| Compound | Symmetry | System | Theory | Remark | Result |
|---|---|---|---|---|---|
| Lu2PtAl3 | R-3m, #166 | - | DFT-r2SCAN | - | calculated band gap 0.00 eV |
| NbIr3Si4 | R3, #146 | - | TM | - | near-Fermi-level density of states (DOS, window half-width ≈ 0.2 eV) 0.418 states/eV per atom |
| SnTi3C2Ge2 | Pmm2, #25 | - | DFT-PBEsol | without LO-TO splitting | top zone-centre optical mode 650 cm-1 |
| AgAlO2 | P63/mmc, #194 | +1.12% shear deformation between [11-20] and [0001] | DFT-r2SCAN | - | calculated minimum direct band gap 3.014 eV |